## low-density non-crystalline InGaZnO4 (mass density 4.75 g/cm³), O atom (bonded to 2 In and 1 Ga at 1.83 to 2.14 Å), defect-free, quenched sample 2
HSE06 on r2SCAN geometries results
remark: such values missed their lab check; a learned potential made the glass
NQCC C_Q for ¹⁷O: 5.17 MHz